[r2SCAN meta-GGA] orthorhombic PdCaAs (Amm2, no. 38): atomic volume = 21.4 Å³/atom
[DFT (PBEsol)] hexagonal Bi2GaHf6 (P-62m, no. 189), (10-10)-oriented surface, 19.7 Å film: workfunction = 3.89 eV